DFT results

Q: What does B3LYP-D4/C-PCM with 12 explicit outer waters give for [VO(OH)<sub>2</sub>(H<sub>2</sub>O)<sub>2</sub>] in water (trigonal bipyramidal, doublet)?
A: The mean V–oxo bond distance is 1.609 Å, the average V–OH bond length is 1.916 Å, the average V–O distance to the coordinated water molecules is 2.052 Å, the average number of hydrogen bonds donated to outer-sphere water molecules is 5.7 and the average number of solute–outer water hydrogen bonds with the solute as acceptor is 4.3.